When Hf2N5Si3 (space group No. 139) is calculated with vdW-DF (remark: doubtful: it includes the strain energy of another functional's geometry), the formation energy is -0.58 eV/atom.

When the gallium indium nitride Ga5InN6 (space group No. 10) is calculated with PET-MAD-S 1.6 (machine-learned potential), the formation energy is -0.12 eV/atom.